Simulation summary

Within DFT-PBEsol, spinel cadmium aluminate (-1.6% [001] uniaxial strain) is found to have a minimum optical phonon frequency ω_min at the Γ point (imaginary modes negative) of 133.7 1/cm, a mean high-frequency relative permittivity of 3.745, a direction-averaged n(0) of 1.935 and an extraordinary minus ordinary refractive index of -0.009.
Within DFT-PBEsol, SnCdSeTe (space group P4/mmm) is found to have a minimum optical phonon frequency ω_min at the Γ point (imaginary modes negative) of -41.47 1/cm.
trigonal tellurium (space group P3121) was studied in PET-MAD-S 1.6+D3(BJ) (machine-learned potential), where its minimum optical phonon frequency ω_min at the Γ point (imaginary modes negative) equals 86.98 1/cm.
Within DFT-PBEsol, nickeline (nickel arsenide) (at 5 gigapascals) is found to have a minimum optical phonon frequency ω_min at the Γ point (imaginary modes negative) of 137.1 1/cm.